Simulation summary

With DFT-PBEsol, we obtain for monoclinic SrH2SnO2BrCl [Cm] a static permittivity of 14.7.
Calculations on tetragonal In3As2Sb [I-4m2] with PET-OMAD-S (machine-learned potential) yield a volume of 30.3 Å³ per atom.